Within rev-vdW-DF2, 4-atom Sn cluster on α-cristobalite SiO2(101) with 4.9 F per 100 Å² (lowest form found, unreacted with the surface) (remark: the same calculation in r2SCAN+rVV10 missed its lab check; the program warned about an electronic state; the flat form isn't level) is found to have an average binding energy per atom of the supported cluster, free-atom reference (positive = bound) of 2.39 eV.

Tc on Ga's site in InGaZnO4 (space group P2/m) (Ga and Zn ordered in rows, charge +3, spin 1/2, about Cs symmetry, nucleus: O with 1 Tc at 1.84 Å and 3 In at 2.34 to 2.38 Å, 1.84 Å from the atom with the most spin) was studied in PBEsol on HSE06 geometries, where its ¹⁷O isotropic hyperfine coupling constant equals -1.40 MHz, its ¹⁷O anisotropic hfi parameter (A∥ − a)/2 equals -14.1 MHz, its oxygen-17 quadrupole coupling constant (QCC) equals 2.31 MHz and its Voronoi spin population of the atom equals 0.086 electrons.